First-principles data

Within Hartree-Fock, HgSSe₂Zn₂ [P3m1] is found to have a V/N of 26 A^3/atom.